Computed values

Formula  System  Theory  Remark  Result
amorphous HfO2 with 6.7 F per nm²  tricarbonyl(trimethylenemethane)ruthenium adsorbed on a full inhibitor layer of aniline (bound by aniline → aniline*; 3.3 per nm²), less one molecule per cell,, 1.19 nm² cell  transition-state theory on rev-vdW-DF2//r2SCAN+rVV10  not checked against measurements; one patch of a glass that a learned potential made; the slab has a lower form; with estimated vibrations  Arrhenius activation energy of molecular desorption (250 °C) 0.52 eV; log10 of the rate constant of molecular desorption in s⁻¹ (150 °C) 11.3; log10 of the rate constant of molecular desorption in s⁻¹ (250 °C) 12.5
clean Ru(0001)  (cyclopentadienyl)tris(dimethylamido)hafnium adsorbed on a full inhibitor layer of (dimethylamino)trimethylsilane (bound by SiMe3(NMe2) → SiC5H14N* + ½ H2; 1.9 per nm²), slab cell with a surface area of 1.57 nm²  transition-state theory on optB88-vdW//r2SCAN+rVV10  not checked against measurements; with estimated vibrations  Arrhenius activation energy of molecular desorption (250 °C) 0.82 eV; log10 of the rate constant of molecular desorption in s⁻¹ (150 °C) 9.4; log10 of the rate constant of molecular desorption in s⁻¹ (250 °C) 11.3; log10 of the rate constant of molecular desorption in s⁻¹ (350 °C) 12.5
clean Cu(100)  bis(ethylcyclopentadienyl)ruthenium adsorbed, slab cell with a surface area of 1.01 nm²  transition-state theory on r2SCAN+rVV10  crowded by its periodic images  Arrhenius activation energy of molecular desorption (250 °C) 1.14 eV; log10 of the prefactor of molecular desorption in s⁻¹ (250 °C) 17.1; log10 of the rate constant of molecular desorption in s⁻¹ (150 °C) 3.5; log10 of the rate constant of molecular desorption in s⁻¹ (250 °C) 6.1; log10 of the rate constant of molecular desorption in s⁻¹ (350 °C) 7.9; log10 of the rate constant of molecular desorption in s⁻¹ (450 °C) 9.1
methylated amorphous SiO2 with 2.8 Si-CH3/nm² and 1.4 OH/nm² (model of SiOCH)  HCl adsorbed on a full inhibitor layer of acetic acid (bound by AcOH + OH* → C2H3O2* + H2O; 0.7 per nm²), slab cell with a surface area of 1.45 nm²  transition-state theory on HSE06-D3(BJ)//r2SCAN+rVV10  r2SCAN+rVV10 missed its lab check on layers' densities and losses; one patch of a glass that a learned potential made; the slab may have a lower form  Arrhenius activation energy of molecular desorption (250 °C) 0.31 eV; log10 of the rate constant of molecular desorption in s⁻¹ (150 °C) 11.0; log10 of the rate constant of molecular desorption in s⁻¹ (250 °C) 11.7; log10 of the rate constant of molecular desorption in s⁻¹ (350 °C) 12.2; log10 of the rate constant of molecular desorption in s⁻¹ (450 °C) 12.5
TiN (100), bare  RuO4 adsorbed on a full inhibitor layer of butyltrihydroxysilane (bound by Si(nBu)(OH)3 → SiC4H11O3* + ½ H2; 5.6 per nm²), slab cell with a surface area of 1.78 nm²  transition-state theory on optB88-vdW//r2SCAN+rVV10  not checked against measurements; with estimated vibrations  Arrhenius activation energy of molecular desorption (250 °C) 0.52 eV; log10 of the rate constant of molecular desorption in s⁻¹ (150 °C) 9.2; log10 of the rate constant of molecular desorption in s⁻¹ (250 °C) 10.4; log10 of the rate constant of molecular desorption in s⁻¹ (350 °C) 11.2
clean W(110)  methoxo(methyl)bis(methylcyclopentadienyl)hafnium adsorbed on a full inhibitor layer of aniline (bound by aniline → C6H6N* + ½ H2; 2.7 per nm²), less one molecule per cell,, slab cell with a surface area of 1.48 nm²  transition-state theory on r2SCAN+rVV10  not checked against measurements; with estimated vibrations  Arrhenius activation energy of molecular desorption (250 °C) 1.11 eV; log10 of the prefactor of molecular desorption in s⁻¹ (250 °C) 18.8; log10 of the rate constant of molecular desorption in s⁻¹ (150 °C) 5.5; log10 of the rate constant of molecular desorption in s⁻¹ (250 °C) 8.0; log10 of the rate constant of molecular desorption in s⁻¹ (350 °C) 9.7
amorphous MoO3 with 4.1 OH per nm² (a model of molybdenum's native oxide)  (1-ethyl-1,4-cyclohexadiene)(ethylbenzene)ruthenium adsorbed, 1.46 nm² cell  transition-state theory on rev-vdW-DF2//r2SCAN+rVV10  not checked against measurements; one patch of a glass that a learned potential made  Arrhenius activation energy of molecular desorption (250 °C) 1.64 eV; log10 of the rate constant of molecular desorption in s⁻¹ (150 °C) -0.7; log10 of the rate constant of molecular desorption in s⁻¹ (250 °C) 3.1; log10 of the rate constant of molecular desorption in s⁻¹ (350 °C) 5.6; log10 of the rate constant of molecular desorption in s⁻¹ (450 °C) 7.4